- Ge<sub>3</sub>Te<sub>2</sub>Se (space group P-3m1): HSE06 calculated minimum direct band gap 0.42 eV
- defect chalcopyrite zinc aluminum selenide: r2SCAN+rVV10 G 28 GPa, tensile modulus 71 GPa
- Sn<sub>2</sub>RuMg (space group Cmcm), (010)-oriented surface: RPBE RPBE adsorption energy of O -0.51 eV, ΔE<sub>ads</sub>(CO) at the RPBE level -0.64 eV, difference in adsorption energy (O minus CO) calculated with the RPBE functional 0.13 eV
- BeHg<sub>2</sub>Te<sub>3</sub> (space group Cmc2<sub>1</sub>), (100)-oriented surface: r²SCAN valence band maximum below the vacuum level 5.22 eV
- KCu2Se2 (space group I4/mmm): r²SCAN Wulff-averaged surface energy 0.28 J/m2, degree of flatness of the equilibrium particle shape 1.281, particle elongation (Gibbs–Wulff construction) 1, E<sub>form</sub> (5 nm NP) -0.594 eV/atom
- NiTa (space group R-3m), (0001)-oriented surface: r²SCAN r2SCAN E<sub>ads</sub>(CH<sub>4</sub>, molecular) -0.26 eV
- olivine-type Mg<sub>2</sub>GeSe<sub>4</sub>: r2SCAN+rVV10 G 26 GPa, tensile modulus 67 GPa
- ordered Sc<sub>0.25</sub>Ga<sub>0.75</sub>N (space group Cm): a search for surface states (r2SCAN) (remark: may differ on a face or cut of like energy) calculated extension of empty surface states into the gap from the conduction band edge 0.34 eV, calculated intrusion of filled surface bands into the bulk gap 0.33 eV, calculated total extent of surface states into the band gap 0.67 eV
- La2O (space group P4/mmm): r²SCAN average volume per atom 23.1 Å3/atom
- bcc lanthanum, (001)-oriented surface: r²SCAN work function φ 2.58 eV; vs experimental value: La (A3 (hexagonal), P63/mmc): work function 3.3 eV (thermionic emission)
- YLiRb<sub>2</sub>I<sub>6</sub> (space group Fm-3m): DD-r2SCANH with spin-orbit coupling calculated band gap 5.01 eV
- ordered Mg<sub>0.5</sub>Hg<sub>0.5</sub>Se (space group Pmn2<sub>1</sub>): r2SCAN+rVV10 ρ<sub>calc</sub> 5.79 g/cm^3, E<sub>hull</sub> (compound itself excluded from the hull) 35 meV atom⁻¹, cohesive energy 2.82 eV/atom
- Sn<sub>8</sub>Pd<sub>40</sub>RhY<sub>7</sub> (space group I4/mmm): r²SCAN ρ<sub>calc</sub> 9.88 g/cm^3, E<sub>hull</sub> (compound itself excluded from the hull) 56 meV atom⁻¹, cohesive energy 4.65 eV/atom, Fermi-level density of states 0.24 per eV per atom
- Zr<sub>3</sub>La<sub>2</sub>Ca<sub>3</sub>S<sub>12</sub> (space group P-62m), treated as non-magnetic: r²SCAN calculated minimum direct band gap 1.36 eV
- silver indium telluride chalcopyrite: HSEsol calculated minimum direct band gap 0.96 eV, ρ<sub>calc</sub> 6.04 g/cm^3, E<sub>hull</sub> (compound itself excluded from the hull) -51 meV atom⁻¹; vs experimental value: smallest direct gap 1.12 eV (300 K, absorption), density 6.12 g/cm³ (chalcopyrite, X-ray)
- Al<sub>2</sub>CoSi<sub>2</sub> (space group C2/m), (001)-oriented surface, treated as non-magnetic: r²SCAN surface energy σ 0.76 J/m2
- WNbS<sub>4</sub> (space group Pm): r2SCAN+D4 ΔE<sub>f</sub> -1.06 eV/atom
- Zn7In8SnP8S8 (space group P1), (001) surface: r²SCAN surface energy σ 0.65 J/m2
- ordered Cd<sub>0.5</sub>Zn<sub>0.5</sub>Se (space group R3m): r2SCAN+rVV10 G 20 GPa, tensile modulus 54 GPa
- V<sub>4</sub>Ag<sub>3</sub>O<sub>12</sub> (space group P1): HSE06 calculated band gap 0.81 eV
- Mo<sub>6</sub>Th<sub>2</sub>SrK<sub>2</sub>O<sub>24</sub> (space group P-1), Cd<sub>Sr</sub> center: the study of a defect (r2SCAN, against HSE06's band edges, with one trapped carrier's self-interaction removed) mid-gap defect formation energy in the most favourable chemical-potential limit 0.31 eV
- LaPt2Si2 (space group P4/nmm), (111) surface: r2SCAN+rVV10 work function φ 3.99 eV
- orthorhombic copper zinc silicon sulfide: a search for surface states (r2SCAN) calculated extension of empty surface states into the gap from the conduction band edge 0.00 eV, calculated intrusion of filled surface bands into the bulk gap 0.00 eV, calculated total extent of surface states into the band gap 0.00 eV
- Zn(N3)2 (space group P21/c), (001) surface: r2SCAN+rVV10 surface energy σ 0.24 J/m2